According to HSE06 + spin-orbit coupling, holes in quartz-type GaPO4 (remark: The holes are so heavy that they may hop rather than move in bands, which the calculation assumes) has a 300 K Seebeck coefficient when doped to 1e+18 carriers per cubic centimeter of 831 uV/K, a 300 K Seebeck coefficient when doped to 1e+19 carriers per cubic centimeter of 633 uV/K, a 300 K Seebeck coefficient when doped to 1e+20 carriers per cubic centimeter of 434 uV/K and a 300 K Seebeck coefficient when doped to 1e+21 carriers per cubic centimeter of 233 uV/K.
According to r²SCAN+U+rVV10, fresnoite-type (NH4)2V3O8 (remark: has imaginary modes) has a lowest phonon frequency ω_min (imaginary shown as negative) of -242 cm-1, a frequency of the highest phonon mode of 3461 cm-1 and a maximum ωLO(Γ) of 3461 cm-1.